First-principles data

crystal  symmetry  case  functional  remark  result
a-Si:H (10% H, H12Si108 cell)  -  one Ne atom, at the TS in the bottleneck ring (16 Si) of one supercell, centered 1.38 Å from the nearest atom of the undistorted network, nearest contact 2.00 Å (Ne–H)  r²SCAN+rVV10  a learned potential made the glass  highest harmonic frequency of the guest (host atoms fixed) 280 1/cm; guest harm. vib. freq. (2nd highest, glass fixed) 170 1/cm
hydroxyl-terminated α-Al2O3(0001) at a bridging OH coverage of 15.3 nm⁻²  -  C atom (in a molecule with no bond to the surface; bonded to 3 H and O) of intact adsorbed MeOH, coverage 0.73 × 10¹⁴ cm⁻²  HSE06 ΔSCF on r²SCAN+rVV10 geometries  -  C 1s XPS peak position on a binding-energy scale zeroed at the adsorbate-free surface's vacuum level and calibrated with one measured line 291.08 eV
a-InGaZnO4 cooled at a rate of 270 × 10¹² K/s  -  O atom (bonded to 3 In and 1 Ga; to 2 In and 1 Ga without the defect; 3.60 Å from the defect) at interstitial H (charge +1; as a hydroxyl; nearest metals In at 2.7 Å, Zn at 2.8 Å, In at 2.8 Å, In at 3.1 Å and In at 3.1 Å)  LAK on r²SCAN geometries  such values missed their lab check; a learned potential made the glass; includes a lasting rearrangement of the glass  C_Q(¹⁷O) -2.85 MHz
polar orthorhombic (Pca21) HfO2 with Y on 12.5% of the cation sites and compensating vacancies on 3.12% of the O sites, with the dopants filling adjacent cation planes in turn, normal to the polar phase's a axis  -  stress-free, Hf28Y4O62 cell, lowest unconstrained path found for polarization reversal in 32 formula units  HSE06 on r²SCAN+rVV10 geometries  -  theoretical band gap (at the transition state) 5.7 eV
NH2(ads) on Al-terminated CuAl2(001), θ phase  -  -  optB88-vdW//rev-vdW-DF2  the same calculation in rev-vdW-DF2 missed its lab check  formation energy with NH3(g) and H2(g) as reference states -1.30 eV
wurtzite zinc oxide  -  Ru dopant on a Zn site, most stable configuration of each charge state  DD-r²SCAN  not checked against measurements  (0/+) donor level above the valence band 2.67 eV; pressure coefficient of ε(+1/0) − EV -9 meV/GPa; rate of change with pressure of EC − ET for the (+1/0) level 25 meV/GPa
P42/nmc tetragonal HfO2, Be on 3.12% of cation sites, compensating O vacancies on 1.56% of O sites  -  relaxed lattice parameters and positions (zero stress), one Hf31BeO63 SQS, no configurational averaging  r²SCAN  not checked against measurements; the tetragonal cell is distorted, and is tetragonal only on average; the cell is held, and may deform if free  ε∞ (mean) 4.63
gas-phase reaction Cu(hfac)(C2H4) → Cu(hfac) + C2H4  -  hfac: hexafluoroacetylacetonato  a collision-limit estimate on ωB97M(2)//PBE0-D3(BJ)  not checked against measurements  log10 of an upper bound on the high-pressure rate constant in s⁻¹ at 200 °C -1.3; log10 of an upper bound on the high-pressure rate constant in s⁻¹ at 300 °C 2.1; log10 of an upper bound on the high-pressure rate constant in s⁻¹ at 400 °C 4.5
the gas-phase silylation MoO2(acac)2 + SiH4 → MoO2(SiH3)(acac) + Hacac  -  Hacac: acetylacetone (enol), acac: acetylacetonate  transition-state theory with Eckart tunneling on PBE0-D3(BJ)//ωB97X-D3(BJ) (ωB97X-V for some structures)  not checked against measurements  log10 k at 100 °C (high-pressure limit, k in cm³ molecule⁻¹ s⁻¹) -38.2; log10 k at 200 °C (high-pressure limit, k in cm³ molecule⁻¹ s⁻¹) -33.0; log10 k at 300 °C (high-pressure limit, k in cm³ molecule⁻¹ s⁻¹) -29.5; log10 k at 400 °C (high-pressure limit, k in cm³ molecule⁻¹ s⁻¹) -27.1
sandwich of non-crystalline HfO2 between TiN(001) slabs (oxygen content raised by 5.2 atoms per nm²)  -  Hf atom (bonded to 6 O at 2.06 to 2.33 Å and 1 N at 2.44 Å; 3.4 Å from the defect's centre; 3.4 Å into the amorphous HfO2 from the electrode's outer plane) at C on O's site (in the electrode's outer plane) in a stack  PBEsol ΔSCF on r²SCAN geometries  atoms' shifts narrowly missed their lab check; one small model of the interface; the stack has a lower, rebuilt form; includes a wider rearrangement of the stack; atoms move off their sites; the oxide's binding energies are probably too high  Hf 4f BE shift vs. HfF4(g) (solid from EF, gas from E_vac) -8.30 eV
Bi4I  C2/m  r2SCAN-relaxed structure, b < c < a  r²SCAN  without dispersion, so weakly bound layers or chains may lie too far apart  Fermi velocity averaged over the Fermi surface 4.72 ×10⁵ m/s
InAs:C (F-43m, N_C = 2.8×10²⁰ cm⁻³, 1.56% of As sites)  -  periodic dopant array, charge state q = 0, cell fixed to the undoped r2SCAN+rVV10 lattice, no SOC  TASK on r²SCAN geometries  not checked against measurements  valence band maximum relative to the Fermi level in the undoped crystal with the same hole density and a uniform neutralising background 0.119 eV